Computed values

Within harmonic transition-state theory on rev-vdW-DF2, the reaction H2* → 2 H* on Ru(10-15) precovered with 1.2 cymene per nm² (1.69 nm² cell, cymene: p-cymene) (remark: this method missed its lab check on clean surfaces' barriers; an adsorbed state may be short-lived; it may split as it lands) is found to have a log10 of the forward rate constant in s⁻¹ at 200 °C of 13.0, a log10 of the forward rate constant in s⁻¹ at 300 °C of 13.1 and a log10 of the forward rate constant in s⁻¹ at 400 °C of 13.1. Within harmonic transition-state theory on optB88-vdW//rev-vdW-DF2, cyclo[C(CHC)CH(O)CHCHCH]* → cyclo[C(CHC)CH(O)CHCCH]* + H* on Rh(100) (remark: the same calculation in rev-vdW-DF2 missed its lab check on barriers) is found to have a log10 of the forward rate constant in s⁻¹ at 200 °C of 3.8, a log10 of the forward rate constant in s⁻¹ at 300 °C of 5.5, a log10 of the forward rate constant in s⁻¹ at 400 °C of 6.7 and a log10 of the reverse rate coefficient in s⁻¹ per surface site at 300 °C, for unit coverages of the reacting species of 9.0. the reaction Ir(MeCp)(cod)* → Ir(cod)* + (MeCp)* on Ir(111) precovered with 7.4 O per nm² (1.61 nm² cell, cod: 1,5-cyclooctadiene) was studied in harmonic transition-state theory on optB88-vdW//rev-vdW-DF2 (remark: the same calculation in rev-vdW-DF2 missed its lab check on clean surfaces' barriers; includes a transfer of charge that depends on the cell, and is probably overstated; DFT didn't follow the whole path; may be too fast, as any rise to the separated fragments isn't counted), where its log10 of the forward rate constant in s⁻¹ at 200 °C equals -1.2, its log10 of the forward rate constant in s⁻¹ at 300 °C equals 1.3 and its log10 of the forward rate constant in s⁻¹ at 400 °C equals 3.0.